{"compound": "Ge2SnSi3N8", "space_group": "No. 5", "method": "SevenNet-l3i5 (machine-learned potential)", "formation energy from the elements [eV per atom]": -0.42}